Simulation summary

Q: What does r2SCAN+rVV10 shifted to the HSE06 gap give for C14H12N2O4 (space group P-1)?
A: The optical absorption edge at 1 μm⁻¹ (direct transitions only) is 4.24 eV, the calculated energy difference ΔE (absorption onset minus band gap) is 0.28 eV, the optical absorption edge at 10 μm⁻¹ (direct transitions only) is 4.31 eV, the direct-transition absorption coefficient α(589 nm) is 0.00 per μm and the maximum theoretical PV efficiency for a 0.5-micrometer-thick absorber (direct absorption only) is 0.0 %.

Q: What does r2SCAN shifted to the HSE06 gap give for Sr2Ti6O11N2 (space group Cm)?
A: The optical absorption edge at 1 μm⁻¹ (direct transitions only) is 3.79 eV, the calculated energy difference ΔE (absorption onset minus band gap) is 0.62 eV, the optical absorption edge at 10 μm⁻¹ (direct transitions only) is 3.92 eV, the direct-transition absorption coefficient α(589 nm) is 0.00 per μm and the maximum theoretical PV efficiency for a 0.5-micrometer-thick absorber (direct absorption only) is 0.5 %.

Q: What does r2SCAN+U+rVV10 shifted to the HSE06 gap give for the cesium cadmium chromium chloride CsCdCrCl6 (space group P312)?
A: The optical absorption edge at 1 μm⁻¹ (direct transitions only) is 4.25 eV, the calculated energy difference ΔE (absorption onset minus band gap) is 0.05 eV, the optical absorption edge at 10 μm⁻¹ (direct transitions only) is 4.84 eV, the direct-transition absorption coefficient α(589 nm) is 0.00 per μm and the maximum theoretical PV efficiency for a 0.5-micrometer-thick absorber (direct absorption only) is 0.0 %.

Task: estimate the r2SCAN shifted to the HSE06 gap with spin–orbit coupling result for CsP2IO8 (space group C2/m).
Answer: optical absorption edge at 1 μm⁻¹ (direct transitions only) 3.61 eV, calculated energy difference ΔE (absorption onset minus band gap) 0.21 eV, optical absorption edge at 10 μm⁻¹ (direct transitions only) 3.69 eV, direct-transition absorption coefficient α(589 nm) 0.00 per μm and maximum theoretical PV efficiency for a 0.5-micrometer-thick absorber (direct absorption only) 0.8 %

Q: What does r2SCAN+rVV10 shifted to the HSE06 gap give for FrCrP2S7 (space group C2)?
A: The optical absorption edge at 1 μm⁻¹ (direct transitions only) is 3.16 eV, the calculated energy difference ΔE (absorption onset minus band gap) is 0.06 eV, the optical absorption edge at 10 μm⁻¹ (direct transitions only) is 3.75 eV, the direct-transition absorption coefficient α(589 nm) is 0.00 per μm and the maximum theoretical PV efficiency for a 0.5-micrometer-thick absorber (direct absorption only) is 2.9 %.

Task: estimate the r2SCAN+rVV10 shifted to the HSE06 gap result for Cd2Br3F (space group C2/m).
Answer: optical absorption edge at 1 μm⁻¹ (direct transitions only) 4.37 eV, calculated energy difference ΔE (absorption onset minus band gap) 0.32 eV, optical absorption edge at 10 μm⁻¹ (direct transitions only) 5.15 eV, direct-transition absorption coefficient α(589 nm) 0.00 per μm and maximum theoretical PV efficiency for a 0.5-micrometer-thick absorber (direct absorption only) 0.0 %

Q: What does r2SCAN shifted to the HSE06 gap give for Li3AuO2 (space group P42/mnm)?
A: The optical absorption edge at 1 μm⁻¹ (direct transitions only) is 3.92 eV, the calculated energy difference ΔE (absorption onset minus band gap) is 0.14 eV, the optical absorption edge at 10 μm⁻¹ (direct transitions only) is 4.41 eV, the direct-transition absorption coefficient α(589 nm) is 0.00 per μm and the maximum theoretical PV efficiency for a 0.5-micrometer-thick absorber (direct absorption only) is 0.1 %.

Q: What does r2SCAN shifted to the HSE06 gap give for the strontium magnesium zinc oxide SrMgZn2O4 (space group I-42m)?
A: The optical absorption edge at 1 μm⁻¹ (direct transitions only) is 3.43 eV, the calculated energy difference ΔE (absorption onset minus band gap) is 0.35 eV, the optical absorption edge at 10 μm⁻¹ (direct transitions only) is 4.28 eV, the direct-transition absorption coefficient α(589 nm) is 0.00 per μm and the maximum theoretical PV efficiency for a 0.5-micrometer-thick absorber (direct absorption only) is 1.4 %.

Q: What does r2SCAN+rVV10 shifted to the HSE06 gap give for the thallium yttrium chloride TlYCl6 (space group R-3)?
A: The optical absorption edge at 1 μm⁻¹ (direct transitions only) is 3.40 eV, the calculated energy difference ΔE (absorption onset minus band gap) is 0.14 eV, the optical absorption edge at 10 μm⁻¹ (direct transitions only) is 3.57 eV, the direct-transition absorption coefficient α(589 nm) is 0.00 per μm and the maximum theoretical PV efficiency for a 0.5-micrometer-thick absorber (direct absorption only) is 1.7 %.

Task: estimate the r2SCAN+U shifted to the HSE06 gap result for CaFeZrNbO7 (space group C2/c).
Answer: optical absorption edge at 1 μm⁻¹ (direct transitions only) 3.57 eV, calculated energy difference ΔE (absorption onset minus band gap) 0.05 eV, optical absorption edge at 10 μm⁻¹ (direct transitions only) 4.56 eV, direct-transition absorption coefficient α(589 nm) 0.00 per μm and maximum theoretical PV efficiency for a 0.5-micrometer-thick absorber (direct absorption only) 0.8 %

Task: estimate the r2SCAN shifted to the HSE06 gap with spin–orbit coupling result for PoO(SeO3) (space group Ima2).
Answer: optical absorption edge at 1 μm⁻¹ (direct transitions only) 3.48 eV, calculated energy difference ΔE (absorption onset minus band gap) 0.15 eV, optical absorption edge at 10 μm⁻¹ (direct transitions only) 3.72 eV, direct-transition absorption coefficient α(589 nm) 0.00 per μm and maximum theoretical PV efficiency for a 0.5-micrometer-thick absorber (direct absorption only) 1.3 %

Task: estimate the r2SCAN shifted to the HSE06 gap result for α-Bi2Sn2O7 (space group Cc).
Answer: optical absorption edge at 1 μm⁻¹ (direct transitions only) 4.07 eV, calculated energy difference ΔE (absorption onset minus band gap) 0.32 eV, optical absorption edge at 10 μm⁻¹ (direct transitions only) 4.39 eV, direct-transition absorption coefficient α(589 nm) 0.00 per μm and maximum theoretical PV efficiency for a 0.5-micrometer-thick absorber (direct absorption only) 0.1 %